DFT results

(101) surface of α-cristobalite SiO2 with 4.9 Q³ silanols per nm², reaction Mg-O-H* + LaCp3 → Mg-O-La(C5H5)2* + CpH (next cycle's ligand exchange; following O-H* + MgCp2 → O-Mg(C5H5)* + CpH and then O-Mg(C5H5)* + H2O → O-Mg(OH)* + CpH; the grafted Mg is bonded to two O and one OH of the surface), A_cell = 1.63 nm² by r²SCAN+rVV10 (remark: the reference surface relaxed to a lower form; the starting fragment isn't quite the equation's) => ΔZPE (adsorbed reactants → transition state) -0.14 eV, ZPE contribution to the barrier height measured from the separated reactants -0.15 eV, zero-point energy correction to the adsorption energy before reaction -0.02 eV, zero-point contribution to the reaction energy, with reactants and products each at infinite separation -0.07 eV